the aqueous cleavage of the Si-O bond of Si(OSi(OH)3)(OH)2-OSi(OH)3 (a cluster model of SiO2) by H3PO4, 3 further explicit waters, etchant at 1 mol/L, associative path
functional: ωB97M-V/SMD//B3LYP-D4
remark: this method missed its lab check; the change with temperature is unreliable
Gibbs energy of activation at 80 °C taken as the largest increase from the reactants or any preceding minimum: 76.4 kJ mol⁻¹
lg(k/s⁻¹) per bond from Eyring theory at 80 °C and c(etchant) = 1 mol/L: 1.6
Gibbs energy of activation at 160 °C taken as the largest increase from the reactants or any preceding minimum: 95.5 kJ mol⁻¹
lg(k/s⁻¹) per bond from Eyring theory at 160 °C and c(etchant) = 1 mol/L: 1.4

aqueous cleavage of the Al-O bond of [Al(OH)3-OSi(OH)3]⁻ (a cluster model of a silicate of Al) by HF with H3O⁺, microsolvated by 3 additional H2O, c(preassociated etchant) = 1 mol/L, entering ligand first adds to the metal center
functional: ωB97M-V/SMD//B3LYP-D4
remark: this method missed its lab check; the change with temperature is unreliable; the metal has fewer neighbors than in many solids, so may react far more easily than its film; the metal may hold too few waters; ωB97M-V's barriers on metals are below measured ones; forms with a further bridge, which can be much lower, were left out
Gibbs energy of activation at 80 °C taken as the largest increase from the reactants or any preceding minimum: 42.2 kJ mol⁻¹
log10 of the per-bond transition state theory rate in s⁻¹ at 80 °C with 1 M preformed etchant complex: 6.6